Computed values

* Hf3CoCu2Al3 [P-62m]: DFT (r2SCAN) hyperbolic bandwidth 0.00 eV, mean ε2 over 800–2500 nm (interband only, no Drude term) 34
* Tl2MnGeBr6 [R-3]: r²SCAN+U+rVV10 shifted to the HSE06 gap RI (long-wavelength limit) 2.26, ε∞ 5.11, n(589 nm) 2.39, long-wavelength birefringence 0.056, birefringence at a wavelength of 589 nm 0.063, Abbe value 12
* CaY2Sn2 [P4/mbm]: DFT (r2SCAN) n(Y 4d) per atom summed over filled states 2.1, mean energy of the filled yttrium 4d states measured from the Fermi level -1.60 eV, n(Sn 5s) per atom summed over filled states 1.4, mean energy of the filled tin 5s states measured from the Fermi level -7.60 eV, n(Sn 5p) per atom summed over filled states 3.3, mean energy of the filled tin 5p states measured from the Fermi level -2.26 eV
* Hf2Zr2C3O [R-3m]: DFT (r2SCAN) elastic stiffness constant C11 455 GPa, elastic stiffness constant C12 109 GPa, elastic stiffness constant C13 125 GPa, elastic stiffness constant C33 404 GPa, elastic stiffness constant C44 153 GPa, elastic stiffness constant C14 -9.5 GPa
* MgPd2Sn [Fm-3m], Sn-119 Moessbauer spectrometry: DFT (r2SCAN) isomer shift at Sn nuclei (CaSnO3 or SnO2 standard) 1.41 mm/s, QS(Sn) 0.00 mm/s
* SnS [Cmcm]: r²SCAN+rVV10 density of states effective mass of holes 2.6 mₑ, effective density of states for holes at room temperature 1.1e+20 cm^-3, E(VB) − E(VB−1) 1.07 eV
* Ba2Pt6GaB [R-3m]: DFT (r2SCAN) average volume per atom 19 Å³/atom
* K2Pu2SnS6 [C2/m]: r²SCAN+rVV10 shortest Sn–S bond length 2.57 Å, shortest Pu–S bond length 2.78 Å, shortest K–S bond length 3.18 Å
* MgPdPt [Pnma]: DFT (r2SCAN) n(Pd 4d) per atom summed over filled states 9.5, mean energy of the filled palladium 4d states measured from the Fermi level -2.72 eV, n(Pt 5d) per atom summed over filled states 9.3, mean energy of the filled platinum 5d states measured from the Fermi level -2.95 eV
* SmMgIn [P-62m]: DFT (r2SCAN) Drude plasma energy ħΩ_p 1.50 eV, square root of the mean-square Fermi velocity 4.30 ×10⁵ m/s, ρ0 × λ 101 ×10⁻¹⁶ Ω m², smallest principal plasma frequency 1.09 eV, maximum plasma energy ħω_p 2.08 eV, resistivity × MFP along the best axis 54.4 ×10⁻¹⁶ Ω m²
* Nb5Cu [P4/mmm]: DFT (r2SCAN) unscreened free-carrier plasma energy ħω_p 5.94 eV, minimum unscreened plasma energy over polarizations 4.72 eV, energy of the lowest-lying plasmon 11.31 eV, localized surface plasmon resonance quality factor −ε1/ε2 at 633 nm 0.36, solar absorptivity of the opaque material 32 %, fraction of daylight transmitted by a 10-nm-thick film 19 %
* ScZr2Rh [P4mm]: DFT (r2SCAN) heat of formation -0.5 eV atom⁻¹
* CdCoPuO6 [P-31c]: r²SCAN+U zz component of the Cd electric-field-gradient tensor in its principal axis system -3.14 ×10²¹ V/m², EFG asymmetry (Cd) 0.00, zz component of the Co electric-field-gradient tensor in its principal axis system -2.12 ×10²¹ V/m², EFG asymmetry (Co) 0.00, magnitude of the Co quadrupole coupling constant 21.5 MHz, highest nuclear quadrupole resonance frequency of cobalt 4.61 MHz
* Y4GaN3 [P6_3/mmc]: DFT (r2SCAN) (remark: metallic, and in good metals electrons carry most of the heat) ratio of bulk modulus to shear modulus 1.47, longitudinal speed of sound 6.45 km s⁻¹, shear wave velocity 3.85 km s⁻¹, average sound speed v_avg 4.27 km s⁻¹, Debye temperature 492 K, lower limit of lattice thermal conductivity 1.2 W m⁻¹ K⁻¹
* RbCeZnSe3 [Cmcm]: r²SCAN+rVV10 average Bader volume per Rb atom 28.6 Å^3, average Bader volume per Ce atom 20.8 Å^3, average Bader volume per Zn atom 14.8 Å^3, average Bader volume per Se atom 38.3 Å^3
* Sr6As3N [P21/c]: r²SCAN+rVV10 first-order pressure coefficient of the electronic gap 36.6 meV/GPa, theoretical ∂Eg/∂(ln V) -1.55 eV, theoretical rate of change of the minimum vertical gap with the natural logarithm of volume -2.04 eV, bulk modulus (K) 42.3 GPa